Computed values

Within rev-vdW-DF2, a 6-atom Ag cluster on bare InP(110) (lowest form found, unreacted with the surface) (remark: the same calculation in r2SCAN+rVV10 missed its lab check; includes a change of depth between the clusters; a larger cell may hold a lower, longer shape) is found to have a splitting energy into 4-atom + 2-atom adsorbed clusters of -0.04 eV.
6-atom copper cluster on the (110) surface of silicon, each top Si atom capped by one H (lowest form found, unreacted with the surface) was studied in DFT-PBEsol (remark: the same calculation in r2SCAN+rVV10 missed its lab check; includes a change of depth between the clusters; a larger cell may hold a lower, longer shape; rests on an intact structure that is metastable against reacting with the surface), where its splitting energy into 4-atom + 2-atom adsorbed clusters equals 1.67 eV.